Calculated properties

Compound  System  Theory  Remark  ΔE_elec of reaction [eV]  Gibbs free energy change at 200 °C for gaseous reactants and products each at 1 bar [eV]  Gibbs free energy change at 300 °C for gaseous reactants and products each at 1 bar [eV]  Gibbs free energy change at 400 °C for gaseous reactants and products each at 1 bar [eV]
1:1 reaction of gaseous Co₂(CO)₈ and SiH₂Cl₂ yielding solid Co₂Si plus 8 CO and 2 HCl in the gas phase  -  rev-vdW-DF2  this method missed its lab check, putting depositions too far uphill  6.49  0.61  -0.51  -1.61
reaction Ti(CH3)2Cp2(g) + SiHCl3(g) + 5 H2(g) → TiSi(s) + 6 C2H4(g) + 3 HCl(g)  -  optB88-vdW//rev-vdW-DF2  this method missed its lab check, putting depositions too far uphill  3.52  1.85  1.41  1.00
reaction NiCp(NO)(g) + 5/2 N2H4(g) → Ni(s) + 5 HCN(g) + 5 H2(g) + NO(g)  -  r2SCAN+rVV10//rev-vdW-DF2  this method missed its lab check, putting depositions too far uphill  6.87  0.30  -0.76  -1.84
reaction Cu(hfac)2(g) + CH3CH2OH(g) → Cu(s) + 2 Hhfac(g) + CH3CHO(g)  Hhfac: hexafluoroacetylacetone (enol), hfac: hexafluoroacetylacetonate  optB88-vdW//rev-vdW-DF2  this method missed its lab check, putting depositions too far uphill  -0.02  -1.06  -1.25  -1.43
the reaction 73/5 CuAl(s) + Cu(P(CH3)3)(acac)(g) → 26/15 Cu9Al4(s) + 2/3 Al2O3(s) + 4/3 Al4C3(s) + AlP(s) + 4 CH4(g)  acac: acetylacetonate  r2SCAN+rVV10//rev-vdW-DF2  this method missed its lab check, putting depositions too far uphill  -11.51  -13.02  -13.25  -13.50
reaction 2 Ni(EtCp)2(g) + 3 AlI3(g) + 5/2 H2(g) → Ni2Al3(s) + 4 cyclo[C(CHCH3)CHCHCHCH](g) + 9 HI(g)  -  RPBE//rev-vdW-DF2  this method missed its lab check, putting depositions too far uphill  7.17  2.66  1.89  1.11
reaction Ir(hfac)(CO)2(g) + (CH3)2NNH2(g) → Ir(s) + 2 CF3CHO(g) + CH3NCH2(g) + HCN(g) + 2 CO(g) + 1/2 H2(g)  hfac: hexafluoroacetylacetonate  rev-vdW-DF2  this method missed its lab check, putting depositions too far uphill  3.86  -0.23  -0.97  -1.71
net reaction MoBr₄(g) + 6SiH₂I₂(g) = MoSi₂(s) + SiBr₄(g) + 3SiI₄(g) + 6H₂(g)  -  optB88-vdW//rev-vdW-DF2  this method missed its lab check, putting depositions too far uphill  -3.32  -4.14  -4.28  -4.43
the reaction 3 HfBr4(g) + 9/2 N2H4(g) → Hf3N4(s) + 3/2 N2(g) + 12 HBr(g) + 2 NH3(g)  -  optB88-vdW//rev-vdW-DF2  this method missed its lab check, putting depositions too far uphill  2.10  -4.15  -5.11  -6.07
overall reaction 5 Ti(C₆H₆)₂(g) + 6 SiH₃Cl(g) → Ti₅Si₃(s) + 10 C₆H₆(g) + 3 SiH₂Cl₂(g) + 6 H₂(g)  -  rev-vdW-DF2  this method missed its lab check, putting depositions too far uphill  -6.47  -11.12  -12.06  -13.01
reaction 1/2 [Al(N(CH3)2)3]2(g) + Ni(CH2CHCH2)2(g) → NiAl(s) + 3 CH3NCH2(g) + 2 C2H2(g) + 3/2 H2(g) + 2 CH3(g)  -  r2SCAN+rVV10//rev-vdW-DF2  this method missed its lab check, putting depositions too far uphill  10.91  4.64  3.53  2.42
reaction Cu(hfac)(vtms)(g) → SiO2(s) + Cu(s) + 33/4 C(s) + 7/4 CH4(g) + 6 HF(g)  hfac: hexafluoroacetylacetonate, vtms: vinyltrimethylsilane, SiC5H12  rev-vdW-DF2  this method missed its lab check, putting depositions too far uphill  -8.85  -13.02  -13.82  -14.61
heterogeneous reaction Rh(CH₂CHCH₂)(CO)₂(gas) + 3 HCOOH(gas) → Rh(solid) + 8 CO(gas) + 11/2 H₂(gas)  -  r2SCAN+rVV10//rev-vdW-DF2  this method missed its lab check, putting depositions too far uphill  9.19  1.62  0.35  -0.93
NiSi₂(s) formation via Ni(CH₂CHCH₂)₂(g) + 4 SiH₄(g) → NiSi₂(s) + 2 SiH₃CH₂CHCH₂(g) + 5 H₂(g)  -  RPBE//rev-vdW-DF2  this method missed its lab check, putting depositions too far uphill  -1.97  -3.14  -3.37  -3.61
reaction 29/2 ZrSi2(s) + Zr(CH3O)(MeCp)2(CH3)(g) → 1/2 ZrO2(s) + 15 ZrSi(s) + 14 SiC(s) + 10 H2(g)  -  RPBE//rev-vdW-DF2  this method missed its lab check, putting depositions too far uphill  -3.07  -8.85  -9.62  -10.38
reaction Co(iPr-amd)2(g) + 2/3 Si3H8(g) → CoSi2(s) + 4 CH3CCH(g) + 2 CH3CN(g) + 26/3 H2(g) + N2(g)  iPr-amd: N,N'-diisopropylacetamidinate  RPBE//rev-vdW-DF2  this method missed its lab check, putting depositions too far uphill  8.63  -2.94  -4.93  -6.93